First-principles data

| Compound | Space group | Case | Theory | Remark | Result |
|---|---|---|---|---|---|
| monoclinic P21/c HfO2 | - | coherent with the (011) plane of the polar phase at -3% biaxial strain, in its own most stable orientation | r2SCAN+rVV10 | not checked against measurements | orientationally averaged static dielectric constant, clamped cell 18.4; static permittivity normal to the film (at fixed strain, with its long axis at about 45° to the film's normal, its twofold axis in the film's plane and the normal within its acute angle) 16.6; ⟨ε∞⟩ 4.55; lowest principal static κ at fixed strain 14.7; intermediate principal static κ at fixed strain 18.3; largest principal static dielectric constant at fixed strain 22.2 |
| amorphous SiO2 with 4.1 OH per nm² | - | reaction O-H* + Ru(tmm)(CO)3 → O-Ru(CO)3(tmm·H)* (Ru(tmm)(CO)3 = tricarbonyl(trimethylenemethane)ruthenium) at a full inhibitor layer of butylphosphonic acid (bound by BuPO3H2 + OH* → PC4H10O3* + H2O; 3.4 per nm²), 1.45 nm² cell, gas at 10 Pa | transition-state theory on ωB97M-V//r2SCAN+rVV10 | not checked against measurements; a structure isn't fully relaxed; from a constrained structure, not a true saddle; one patch of a glass that a learned potential made; the final products' energy is unknown; the slab has a lower form; with estimated vibrations | log10 of the net rate per site in s⁻¹ at 150 °C, for this reaction in the absence of competing ones -33.1; log10 of the net rate per site in s⁻¹ at 250 °C, for this reaction in the absence of competing ones -27.1; log10 of the net rate per site in s⁻¹ at 350 °C, for this reaction in the absence of competing ones -23.0 |
| amorphous InGaZnO4 cooled from the melt at 3 K/ps | - | Ga atom (with a share of the trapped electrons; neighbours O at 1.88, 1.94 and 1.97 Å; nearest metal Zn at 2.44 Å; 1.76 Å from the defect) at an O vacancy (charge 0; the missing O was bonded to 1 In, 1 Ga and 2 Zn; nearest metals Zn at 1.7 Å, Ga at 1.8 Å, Zn at 2.3 Å, In at 2.4 Å and Zn at 2.9 Å) | DFT-r2SCAN | such values missed their lab check; a learned potential made the glass; the sign means little, as η is near 1 | C_Q (e²qQ/h) of ⁷¹Ga 28.4 MHz; EFG tensor asymmetry 0.93 |
| hydroxylated m-ZrO2(-111) slab with 4.5 bridge-bonded OH per nm² of surface | - | surface O atom (bonded to 2 H and Zr; donating an H bond to S; 0.5 Å above the adsorbate-free surface's top heavy atom) beside reacted BuSH (split into C4H9S (on Zr) and H (on O)), coverage = 0.75/nm2 | PBEsol ΔSCF on r2SCAN+rVV10 geometries | its lab check passed, but had no case like this; other products may be lower | oxygen 1s ionisation energy referred to the adsorbate-free surface's vacuum level after calibration against a single measured line 537.84 eV; ΔBE(O 1s) vs. the substrate peak 3.01 eV |
| H-elimination step cyclo[C(CHCH3)CHCHCHCHCH]* → cyclo[C(CHCH2)CHCHCHCHCH]* + H* on an Mo(111) slab | - | - | optB88-vdW//rev-vdW-DF2 | not checked against measurements | ΔEr (each adsorbed species calculated separately) -0.23 eV |
| amorphous indium zinc oxide with an atomic In:Zn ratio of 1:2 | - | O atom (bonded to 1 In and 3 Zn at 1.94 to 2.10 Å), defect-free, melt-quenched sample 2 | DFT-r2SCAN | such values missed their lab check; a learned potential made the glass | ¹⁷O C_Q 2.14 MHz; EFG tensor asymmetry 0.64 |
| a-Si3N4 with 4.3 F/nm² and 4.3 NH/nm² | - | full inhibitor layer of aniline (bound by aniline → C6H6N* + H*, opening a bond of the surface), 1.16 nm² supercell, coverage of 3.4 molecules/nm² | r2SCAN+rVV10 | one patch of a glass that a learned potential made; the slab has a lower form; this layer may not form | maximum gap diameter in the layer after loss of its most weakly bound molecule 3.8 angstrom |
| Rh (rhodium) | Fm-3m, #225 | B step edge (close-packed, triangular microfacet) on the (111) face, unreconstructed, monatomic height | r2SCAN+rVV10 on rescaled PBEsol geometries | this method missed its lab check; run without spin, though a magnetic state lies lower | line energy of an isolated step (extrapolated from terraces 5.4 to 14.6 Å wide) 188.1 meV/Å |
| gas-phase reaction CF3C(O)CCOH → OHCCCO + CF3 | - | - | CCSD(T)//PBE0-D3(BJ) | not checked against measurements | molar reaction enthalpy at 298 K 310.8 kJ/mol |
| SiHI2* → SiHI* + I* on Ru/Si-terminated RuSi(110) with the CsCl structure | - | - | r2SCAN+rVV10//rev-vdW-DF2 | not checked against measurements | ΔEr (each adsorbed species calculated separately) 0.08 eV |
| amorphous gallium zinc oxide with an atomic Ga:Zn ratio of 5:1 | - | O atom (neighbours Ga at 1.84 Å (which has 5 O), Zn at 1.87 Å (4 O), Ga at 1.87 Å (5 O); 2.74 Å from the defect) at an O vacancy holding one H (charge +1; as H on metal; the missing O was bonded to 3 Ga; nearest metals Ga at 1.8 Å, Ga at 2.0 Å, Ga at 2.0 Å, Zn at 3.2 Å and Ga at 3.4 Å) | DFT-r2SCAN | not checked against measurements; a learned potential made the glass; includes a lasting rearrangement of the glass; without the cell's charged background, about 0.2 eV higher per unit of positive charge; with the core hole its sign may differ | O 1s XPS binding energy shift (initial-state approximation) referenced to the mean of all O sites in the defect-free film -0.84 eV; O 1s binding energy shift in the initial-state approximation, relative to the same atom without the defect -1.27 eV |
| amorphous 3:1:1 indium-gallium-zinc oxide | - | In atom (bonded to 5 O; 3.83 Å from the defect) at interstitial H (charge -1; as H on metal; nearest metals In at 1.8 Å, In at 2.2 Å, Ga at 2.6 Å, In at 2.8 Å and In at 3.4 Å) | HSE06 on r2SCAN geometries | such values missed their lab check, which had only other elements; a learned potential made the glass; usually not the lowest form at this charge; includes a lasting rearrangement of the glass | ¹¹⁵In NQCC (C_Q) 202 MHz |
| SiH3OH on Si-terminated Mo5Si3(110) | - | - | detailed balance with unit sticking on r2SCAN+rVV10//rev-vdW-DF2 | the same calculation in rev-vdW-DF2 missed its lab check on binding energies | log10 of the thermal desorption rate constant k_des in s⁻¹ at 200 °C 1.2; log10 of the thermal desorption rate constant k_des in s⁻¹ at 300 °C 3.9; log10 of the thermal desorption rate constant k_des in s⁻¹ at 400 °C 5.8 |
| gas-phase dissociative ionization e⁻ + BCl2(Me-amd) → BCl(Me-amd)⁺ + Cl + 2 e⁻ | - | Me-amd: N,N'-dimethylacetamidinato | B2GP-PLYP-D3(BJ)//ωB97X-D3(BJ) | not checked against measurements | thermochemical onset at 0 K 9.80 eV |
| Ru(C6H6)(tmm) adsorbed on Ru(0001) | - | tmm: trimethylenemethane | detailed balance with unit sticking on optB88-vdW//rev-vdW-DF2 | the same calculation in rev-vdW-DF2 missed its lab check on binding energies | log10 of the thermal desorption rate constant k_des in s⁻¹ at 200 °C -0.8; log10 of the thermal desorption rate constant k_des in s⁻¹ at 300 °C 2.2; log10 of the thermal desorption rate constant k_des in s⁻¹ at 400 °C 4.3 |
| gaseous BCl3(PH3) | - | name: trichloro(phosphine)boron | ωB97M-V without VV10//ωB97X-D3(BJ) | not checked against measurements | electronic contribution to the mean static polarizability 12.6 Å³ |
| the Σ3 (110) twist grain boundary in bcc Ta | - | - | DFT-r2SCAN | not checked against measurements | W_sep referenced to bulk-cut surfaces after relaxation 4.86 J/m²; bulk work of separation W_sep for the same planes as the GB 5.13 J/m² |
| the reaction AlH3* → AlH2* + H* on Al-terminated θ-CuAl2(001) | - | - | harmonic transition-state theory on r2SCAN+rVV10//rev-vdW-DF2 | the same calculation in rev-vdW-DF2 missed its lab check on barriers; the saddle is mainly another motion than the bond's breaking | log10(kf/s⁻¹) at 200 °C 8.9; log10(kf/s⁻¹) at 300 °C 9.7; log10(kf/s⁻¹) at 400 °C 10.3; base-10 logarithm of the per-site reverse rate constant in s⁻¹ at 300 °C and unit coverages 11.4; log10 of the probability of reaction per surface impingement from the gas at 300 °C 0.0 |
| boron-doped diamond (Fd-3m, 1.56% of C sites substituted, 2.8×10²¹ cm⁻³) | - | regularly spaced neutral dopants, constrained to the pristine r2SCAN cell, no SO coupling | TASK on r2SCAN geometries | not checked against measurements | folding-corrected band slope dE/dk at the Fermi surface relative to the undoped band's 0.98; retained spectral weight (unfolded band, Fermi surface) 91 %; B-projected weight of the band at EF 4.8 %; fraction of the band on the replaced host atom prior to doping, at the Fermi surface 1.6 % |
| Ba3Hg10In | Immm | r2SCAN structure, axes a < b < c | DFT-r2SCAN | - | ρλ along the a axis at constant λ 23.9 ×10⁻¹⁶ Ω m²; (ρ₀λ)_b, constant mean free path 37.1 ×10⁻¹⁶ Ω m²; c-axis ρ₀λ figure of merit in the constant-mean-free-path approximation 26.1 ×10⁻¹⁶ Ω m²; ρ×λ figure of merit (constant mean free path, from the isotropic average of the conductivity tensor) 28.0 ×10⁻¹⁶ Ω m² |
| zinc-blende AlAs | F-43m | La on Al's site, in the growth that favours it most, with chemical potentials relative to the elements of -3.61 eV for La and -1.22 eV for Al | r2SCAN with HSE06 band edges | not converged with the cell's size; not checked against measurements | formation energy E_f of the defect with charge +2 for a Fermi level at the top of the valence band 2.33 eV; formation energy E_f of the defect with charge +1 for a Fermi level at the top of the valence band 2.29 eV; formation energy E_f of the defect with charge 0 for a Fermi level at the top of the valence band 2.67 eV; defect formation energy at mid-gap 2.67 eV |
| the aqueous cleavage of the Si-O bond of Si(OSiH3)F2-OSiH3 (a cluster model of SiO2) by F⁻ with NH4⁺ | - | 3 further explicit waters, etchant at 1 mol/L, its parts already together, associative path | ωB97M-V/C-PCM//B3LYP-D4 | this method missed its lab check | ΔG(separated reactants → reactant complex) at 25 °C 24.7 kJ/mol; ΔG(INT1, adduct) at 25 °C relative to separated reactants -7.0 kJ/mol; Gibbs free energy change ΔG on going from the separated reactants to the second TS (Si–O bond formation) at 25 °C 21.0 kJ/mol; relative free energy at 25 °C of the adduct formed as the second intermediate, with the sum of the isolated reactants set to zero 8.1 kJ/mol; Gibbs energy ΔG of transition state 3 (involving 3 hydrogen transfers) at 25 °C referenced to the reactants at infinite separation 52.1 kJ/mol; relative free energy ΔG of the adduct INT3 at 25 °C with the separated reactants as reference 29.7 kJ/mol |
| shorted BaTiO3-based FeCAP (P4mm phase, (001) orientation) with Cr(001) electrodes | - | 16 cation planes thick, ending in TiO2 below and BaO above, bcc Cr strained to fit the film, single domain, polarized away from the top interface, reached by spontaneous reversal from the opposite polarity, at the interface that the polarization points toward | r2SCAN+rVV10 | not checked against measurements | number of contacts per unit area between film O and electrode Cr atoms 12.7 per nm²; shortest O(film)–Cr(electrode) distance 1.88 angstrom; mean separation of film O and electrode Cr atoms in contact across the interface 1.88 angstrom; number of contacts per unit area between film Ti and electrode Cr atoms 31.8 per nm²; shortest Ti(film)–Cr(electrode) distance 2.68 angstrom; mean separation of film Ti and electrode Cr atoms in contact across the interface 2.77 angstrom |
| sapphire (alumina) | - | point defect Ru_i, spin magnetic moments of 1 and 2 μB in charge states +1 and 0, respectively | HISS | the spin is unsure; such values missed their lab check | reorganization energy in charge state +1, from the optimized geometry of charge state 0 1.68 eV; HR factor, q = +1, starting at the q = 0 geometry 22; effective phonon frequency ħΩ for charge state +1 in the +1/0 configuration coordinate diagram 68 meV; reorganization energy in charge state 0, from the optimized geometry of charge state +1 1.73 eV; HR factor, q = 0, starting at the q = +1 geometry 24; effective phonon frequency ħΩ for charge state 0 in the +1/0 configuration coordinate diagram 65 meV |